DFT results

* rhombohedral Sn2Co3Hf2 (space group R3m, no. 160): r²SCAN volume dependence of the magnetic moment, ∂ln m/∂ln V 3.55, bulk modulus under hydrostatic loading 146 GPa
* KLuGeSe3 (space group P21/m): r²SCAN+rVV10 normalized first moment of the occupied Ge 4s projected density of states about the VBM -7.36 eV, Ge 4p electron count per atom (filled states) 2.2, Se 4p electron count per atom (filled states) 4.7, normalized first moment of the occupied Se 4p projected density of states about the VBM -2.44 eV
* monoclinic Sn4Pt2La3 (space group C2/m, no. 12): r²SCAN Fermi-level density of states 0.59 per eV per atom
* rhombohedral Ni2KSe3 (space group R-3m, no. 166): r²SCAN energy above the convex hull 4 meV per atom, cohesive energy per atom 3.59 eV/atom, density 4.74 g/cm3
* orthorhombic PtPd4Fe3 (space group Pmma, no. 51): r²SCAN Fe spin moment magnitude (with SOC) 3.36 μB, Pd spin moment magnitude (with SOC) 0.36 μB, Pt spin moment magnitude (with SOC) 0.38 μB, net spin magnetisation including spin-orbit coupling 11.49 μB per formula unit
* trigonal PuKCsF6 (space group P-31c, no. 163): r²SCAN+U energy above the convex hull 69 meV per atom, density 4.00 g/cm3
* monoclinic Mg2SrBa3Si4O14 (space group Cm, no. 8): r²SCAN main component Vzz of the EFG tensor at Sr 3.83 ×10²¹ V/m², EFG asymmetry (Sr) 0.72, Sr quadrupolar coupling constant CQ (absolute value) 28.2 MHz, max. NQR freq. (Sr) 4.50 MHz, main component Vzz of the EFG tensor at Mg 2.00 ×10²¹ V/m², EFG asymmetry (Mg) 0.16
* monoclinic Ta2Eu2O7Cl2 (space group C2/m, no. 12): r²SCAN shifted to the HSE06 gap refractive index at 589 nm nearly normal to the ab plane 2.14, index of refraction at 589 nm along a principal axis tilted 4° from a 2.20, refractive index nb at 589 nm 2.29